DFT results

According to DD-PBE0, LiScSeTe [P3m1] has a calculated band gap E<sub>g</sub> of 1.72 eV.

At the HSE06 hybrid DFT level, stannite Cu2ZnSiTe4 [I-42m] (+0.75% uniaxial strain along [110]) shows a calculated band gap E<sub>g</sub> of 1.06 eV. Measurements on unstrained Cu2ZnSiTe4 (tetragonal, I-42m) find a band gap of 1.47 eV.

According to SevenNet-l3i5+D3(BJ) (machine-learned potential), Ca<sub>4</sub>MgTe<sub>4</sub>S [Immm] has a K<sub>0</sub> of 46 GPa.

At the PBEsol+DMFT level, YTiAl<sub>4</sub> [F-43m] shows a calculated band gap E<sub>g</sub> of 0.00 eV.

At the PET-OMat-S (machine-learned potential) level, NiMgGa [Amm2] shows a formation energy per atom of -0.25 eV per atom.

At the r2SCAN meta-GGA level, Sr<sub>3</sub>Fe<sub>2</sub>O<sub>5</sub> [Immm] (at 4 GPa) shows an atomic volume of 13.8 Å³ per atom.

At the DFT (PBEsol) level, MgZn2Se3 [Cmc21] shows an atomic volume of 23.6 Å³ per atom.

According to TASK, Sr<sub>2</sub>ScNbO<sub>6</sub> [C2/m] (+3.6% shear strain between [001] and [010]) has a calculated band gap E<sub>g</sub> of 4.05 eV.

At the rigid-ion Morse (force field) level, Mg<sub>2</sub>ZnO<sub>3</sub> [I4/mmm] (-0.8% uniaxial strain along [001]) shows a strain energy E<sub>s</sub> of 0.472 meV/atom and a σ (uniaxial, tension positive) of -2.054 GPa.

According to rigid-ion Morse (force field), Zr<sub>3</sub>GeO<sub>8</sub> [Pmmm] has a Hill shear modulus of 110.9 GPa, an E<sub>Hill</sub> of 292.4 GPa, a Poisson's ratio (Voigt–Reuss–Hill average) of 0.318, a polycrystalline longitudinal sound velocity of 8.729 km/s, a v<sub>t</sub> (polycrystal) of 4.509 km/s and a θ<sub>D</sub>^el of 655.9 K.

At the HSE06 hybrid DFT level, Ta<sub>6</sub>W<sub>4</sub>CuRh [I4/mmm] shows a formation energy per atom of -0.14 eV per atom.

According to HSE06 hybrid DFT, Au2AgIn2Sn [P-4m2] (-1.5% biaxial strain in the (001) plane) has a calculated band gap E<sub>g</sub> of 0.00 eV.

According to rVV10, MgAlBF<sub>8</sub> [Cm] has a ρ of 2.502 g/cm3, a mean NN distance of 1.587 Å, a cell parameter a of 9.308 Å, a lattice constant b of 5.370 Å, a c-axis length of 5.685 Å and an interaxial angle β in the conventional cell of 90.07 °.

According to DFT (PBEsol), Sc<sub>2</sub>CS [R3m] has an elastic stiffness constant C<sub>44</sub> of 70.16 GPa, a Poisson's ratio (Voigt–Reuss–Hill average) of 0.240, a polycrystalline longitudinal sound velocity of 8.070 km/s, a v<sub>t</sub> (polycrystal) of 4.720 km/s and a θ<sub>D</sub>^el of 633.3 K.

At the DFT (PBEsol) level, Na<sub>6</sub>S<sub>2</sub>Se [I4/mmm] shows an atomic volume of 23.9 Å³ per atom.

At the r2SCAN meta-GGA level, Pt<sub>2</sub>RhAl [P4/mmm] shows a mean density of states in a window of roughly ±0.2 eV centred on E<sub>F</sub> of 0.629 states/eV per atom and a Fermi-surface average of v<sub>F</sub> of 5.215 10⁵ m/s.